Simulation summary

[r2SCAN+U] K3FeAs2O6 [P-3m1]: computed band gap = 1.80 eV
[HSE06 hybrid DFT] gadolinium magnesium cobalt oxide Gd2MgCoO6 [R-3]: computed band gap = 2.75 eV
[HSE06 hybrid DFT] cesium strontium protactinium oxide Cs3Sr2PaO6 [C2/m]: computed band gap = 4.26 eV
[r2SCAN meta-GGA] calcium cobalt boride CaCo3B2 [P6/mmm]: computed band gap = 0.00 eV
[r2SCAN+rVV10] Pu2BrCl4 [R-3m]: computed band gap = 0.00 eV
[r2SCAN+rVV10] yttrium plutonium bromide YPu2Br6 [C2/m]: computed band gap = 0.00 eV
[HSE06 hybrid DFT] cesium rubidium silver fluoride Cs4Rb3AgF8 [C2/m]: computed band gap = 5.12 eV
[HSE06 hybrid DFT] potassium chromium oxide KCr3O5 [C2/m]: computed band gap = 4.17 eV
[r2SCAN meta-GGA] G-phase Hf6Co16Ge7: computed band gap = 0.00 eV
[r2SCAN meta-GGA] Pd25Ge9 [P-3]: computed band gap = 0.00 eV
[r2SCAN meta-GGA] intermetallic Y4AgZn3 [P4/mmm]: computed band gap = 0.00 eV
[HSE06 hybrid DFT] potassium sodium lutetium phosphide K2NaLuP2 [Ibam]: computed band gap = 2.20 eV
[HSE06 hybrid DFT] platinum indium selenide Pt2InSe3 [P-3m1]: computed band gap = 0.00 eV
[r2SCAN meta-GGA] Sc4Ga6Al7 [Im-3m]: computed band gap = 0.00 eV
[HSE06 hybrid DFT] indium bromide In7Br9 [Pa-3]: computed band gap = 2.03 eV
[HSE06 hybrid DFT] bobjonesite (VO(SO4)·3H2O): computed band gap = 4.54 eV